## hexagonal Mg₃Y₃Pt₂Al (101̄0) surface (#189), slab thickness = 12.9 Å
mBEEF results
work function: 3.30 eV

## orthorhombic CuZnBi (#63), nanosheet, thickness 1 layer
LDA results
remark: doubtful
work function: 4.14 eV

## tetragonal HfPdCu (110) surface (#107), slab thickness = 9.5 Å
LDA results
work function: 4.54 eV

## cubic Mg₆Bi₂N (111) surface (#225), slab thickness = 5.2 Å
r2SCAN results
work function: 3.83 eV

## CoAuCu4Sn6 (P-3m1), (10-10) surface, 3.5 Å film
PBEsol results
work function: 4.46 eV

## tetragonal Mg₂PdSn₂ (001) surface (#141), slab thickness = 4.9 Å
vdW-DF2 results
work function: 3.64 eV

## Ta2NbAl2 (P4/mbm), (101) surface, 12.4 Å film
r2SCAN results
work function: 3.91 eV

## orthorhombic VCoGe (010) surface (#62), slab thickness = 7.3 Å
r2SCAN results
work function: 4.77 eV